{"formula": "Zr8OsRu", "sg": "P-1", "case": "+0.8% uniaxial strain along [001]", "xc": "r2SCAN meta-GGA", "longest distance from Os to its first shell of neighbours [Å]": 2.833, "mean transverse strain [%]": -0.235}
{"formula": "La2OsRhSi4", "sg": "Amm2", "case": "-1% uniaxial strain along [100]", "xc": "r2SCAN meta-GGA", "longest distance from Os to its first shell of neighbours [Å]": 2.427, "mean transverse strain [%]": 0.289}